With scalar-relativistic LDA, we obtain for an isolated pair of neutral C and Sb atoms (lowest electronic state found, relative to the separate atoms) (remark: not checked against measurements) a V(r = 0.2 Å) of 5864.6 eV, a V(r = 0.25 Å) of 3653.9 eV, a V(r = 0.3 Å) of 2397.1 eV, a V(r = 0.35 Å) of 1654.6 eV, a V(r = 0.4 Å) of 1192.4 eV and a V(r = 0.45 Å) of 880.8 eV.
With RPBE ΔSCF on r2SCAN+rVV10 geometries, we obtain for a Ta atom (bonded to 5 Cl, and to N of the surface) of intact adsorbed TaCl5 on bare (100) face of TiN (0.86 nm⁻² coverage) (remark: its lab check passed, but had no case like this; its calibration, in a metal, may not carry over; less sure for a transition metal in a compound) a Ta 4f7/2 core-electron binding energy (CEBE) from E_F on a scale anchored to one measured line of 24.06 eV.
With r2SCAN+rVV10, we obtain for interstitial O at the coincidence interface of Si-terminated CoSi2(111) with two sheets of graphene (1 solute per 1.10 nm², 3:7 surface-cell coincidence, twist 10.9°, graphene strain 0.1% and 0.1%) (remark: not checked against measurements; an idealized interface, with no sites tried inside the graphene) a free-surface segregation energy from an interstitial site in bulk CoSi2 (negative if bound) (solute on the graphene fracture surface) of 2.09 eV.
Calculations on the reaction 5/8 Mo3Si(s) + Si2Cl6(g) → 3/8 Mo5Si3(s) + 3/2 SiCl4(g) with optB88-vdW//rev-vdW-DF2 (remark: not checked against measurements) yield a ΔE_elec of reaction of -0.35 eV, a Gibbs free energy of reaction at 200 °C and 1 bar partial pressure of each gas of -0.62 eV, a Gibbs free energy of reaction at 300 °C and 1 bar partial pressure of each gas of -0.67 eV and a Gibbs free energy of reaction at 400 °C and 1 bar partial pressure of each gas of -0.72 eV.
Calculations on the reaction O-H* + Ru(tmm)(CO)3 → O-Ru(CO)3(tmm·H)* (Ru(tmm)(CO)3 = tricarbonyl(trimethylenemethane)ruthenium) at a full inhibitor layer of pivalic acid (bound by tBuCOOH + OH* → C5H9O2* + H2O; 0.7 per nm²) on methylated a-SiO2 representing SiOCH, with surface densities of 2.8 nm⁻² for Si-CH3 and 1.4 nm⁻² for OH (1.45 nm² supercell, gas pressure 10 Pa) with transition-state theory on HSE06-D3(BJ)//r2SCAN+rVV10 (remark: not checked against measurements; one patch of a glass that a learned potential made; the product can fall back, so it assumes a further step that takes 1 s; the slab may have a lower form; with estimated vibrations) yield a log10(r_net / s⁻¹) per site at 150 °C, competing reactions neglected of -14.0, a log10(r_net / s⁻¹) per site at 250 °C, competing reactions neglected of -14.0 and a log10(r_net / s⁻¹) per site at 350 °C, competing reactions neglected of -13.9.
With r2SCAN ΔSCF on r2SCAN+rVV10 geometries, we obtain for a C atom (bonded to 3 H and C) of intact adsorbed RuCpEt(CO)2 on 0.25 ML O(hcp)/Ru(0001)-(2×2) (0.99 nm⁻² coverage) (remark: not checked against measurements; at best metastable, as a reacted form is lower) an initial-state part of the C 1s shift (relative to C bonded to 3 H and C in gaseous RuCpEt(CO)2, after adding the adsorbate-free surface's work function) of 1.13 eV.
With optB88-vdW//r2SCAN+rVV10, we obtain for the reaction Ru(EtCp)(NC4H4) → C11H12NRu* + H* (by C-H scission; Ru(EtCp)(NC4H4) = (ethylcyclopentadienyl)(pyrrolyl)ruthenium) on bare C54-TiSi2(001) (1.57 nm² cell) (remark: not checked against measurements; its electronic state is in doubt; other bonds change too; the slab has a lower form) a reaction energy to the adsorbed products, relative to the separated reactants of -3.72 eV.
With PBEsol on rescaled r2SCAN geometries, we obtain for a free-standing 0.67 nm thick (110) film of W (Im-3m) (3 atomic layers) a Fermi-level DOS per atom of 0.921 states/(eV atom).
With r²SCAN, we obtain for polar orthorhombic (Pca21) HfO2 with Nb on 6.25% of the cation sites and N on 3.12% of the anion sites (stress-free, one quasi-random Hf30Nb2O62N2 cell, uniform polarization reversal with oxygen crossing the cation planes, through Pbcm) (remark: not checked against measurements) a barrier height for polarization switching of 174.6 meV per formula unit, an energy difference between the reversed and initial states at fixed dopant positions of 8.0 meV per formula unit and a P_sp (half the switching charge along c) of 68.9 μC/cm2.
With HSE06-D3(BJ)//r2SCAN+rVV10, we obtain for the etch step *TiF2 + HCl(g) → *TiF2-Cl + H (on 1 F) (HCl splitting its H-Cl bond) on fluorinated anatase TiO2(101), with 5.2 terminal F and 5.2 bridging F per nm² (simulation box with 1.16 nm² in-plane area) (remark: not checked against measurements; other bonds change too; the product isn't quite the equation's) a back-reaction barrier of 0.97 eV.
Calculations on a neutral C atom on N's site in bare (10-10) face of GaN with −3.0% strain parallel to the surface (slab model with a 1.24 nm² lateral cell) with r2SCAN+rVV10 yield a Bader charge of the C atom (in the top atomic layer) of -1.25 e, a Bader charge of the C atom (in the second atomic layer) of -1.58 e, a Bader charge of the C atom (in the third atomic layer) of -1.53 e, a Bader charge of the C atom (in the fourth atomic layer) of -1.59 e and a Bader charge of the C atom (in the sixth atomic layer) of -1.53 e.
With LDA, we obtain for magnesium- and silicon-codoped wurtzite AlN, with 16.7% and 16.7% of cation sites occupied, respectively ((0001) film, -3% epitaxial strain, one Al32Mg8Si8N48 SQS supercell) (remark: not checked against measurements) a unit-cell edge length a of 3.007 angstrom and a cell parameter c of 5.044 angstrom.
Calculations on a vacancy on the Zn sublattice in indium gallium zinc oxide (InGaZnO4) (P2/m) (Ga and Zn ordered in rows, charge +1, spin 1/2, about C1 symmetry, nucleus: O with 2 Ga at 1.82 to 1.99 Å and 1 Zn at 1.92 Å, 2.93 Å from the atom with the most spin) with r2SCAN on HSE06 geometries (remark: the state is in doubt; in a test radical the isotropic part was over 25% off the all-electron value) yield a Fermi contact hyperfine coupling a_iso of ¹⁷O of -6.19 MHz and a ¹⁷O anisotropic hfi parameter (A∥ − a)/2 of -4.74 MHz.
Calculations on Fe in place of Ti paired with a vacancy of O at the head-to-tail 90° domain wall on (101) in tetragonal PbTiO3 (charge +1, defect at (0.5, 0.5, 0.5) and (0.5, 0.5, 1) of the non-polar parent's cell, one defect per 89 Å² of wall) with r2SCAN on r2SCAN+rVV10 geometries (remark: not checked against measurements; a lower bound) yield a barrier to domain-wall motion in the defect-free reference, same wall area of 0.047 eV.
Calculations on the 10 non-hydroxyl O atoms (those within 4 Å of the defect) at interstitial H (charge -1; as a hydroxyl; nearest metals Zn at 2.3 Å, Zn at 2.5 Å, In at 2.5 Å, In at 2.8 Å and Ga at 3.0 Å) in amorphous indium gallium zinc oxide with an atomic ratio of In:Ga:Zn = 3:1:1 with r²SCAN (remark: not checked against measurements; a learned potential made the glass; metals trap two of the electrons, and in HSE06 such forms are almost never as stable as charge +1; includes a lasting rearrangement of the glass; without the cell's charged background, about 0.2 eV higher per unit of positive charge) yield an average defect-induced change in the initial-state O 1s binding energy of the same atoms of 0.07 eV.
Calculations on TiBr4* → TiBr3* + Br* on the Al-terminated Al3Ti(110) surface with harmonic transition-state theory on optB88-vdW//rev-vdW-DF2 (remark: the same calculation in rev-vdW-DF2 missed its lab check on barriers; the program warned about an electronic state; no saddle was found on the path) yield a log10 k_fwd (s⁻¹) at 200 °C of 10.9, a log10 k_fwd (s⁻¹) at 300 °C of 11.5, a log10 k_fwd (s⁻¹) at 400 °C of 11.9 and a base-10 logarithm of the per-site reverse rate constant in s⁻¹ at 300 °C and unit coverages of 12.2.